compound  space group  system  theory  result
α-elemental tin(001) surface  -  8.3 Å thick hydrogen-passivated film  PBE  ionisation energy 5.04 eV
InGaAl2O6  No. 164  titanium incorporated on the aluminum sublattice (TiAl), substitution level 1/8  PBEsol  substitution energy E_sub 1.36 eV
calcium magnesium silicide(010) surface  No. 62  6.6 Å thick film  PBEsol  ionisation energy 3.73 eV
TlSbPBr  R3m  (11-20) surface, 4.0 Å film  PBEsol  theoretical energy band gap 1.07 eV
Cu2ClBr  Pmc21  (010) surface, 19.9 Å film  PBEsol  ionisation energy 5.05 eV
SnGeS3  No. 14  sheet, number of layers: 1  r2SCAN  electron affinity 3.70 eV
rock-salt titanium(III) nitride  -  oxygen incorporated on the nitrogen sublattice (ON), substitution level 1/16  PBE  cell length a 4.254 Å; mean distance between the dopant and its 6 nearest neighbours 2.227 Å; relative variation of the volume per atom 0.380 %
Ti3Nb3Al2C4  No. 164  -  revTPSS  D(E) averaged from about 0.4 eV below to about 0.4 eV above EF 0.307 states/eV per atom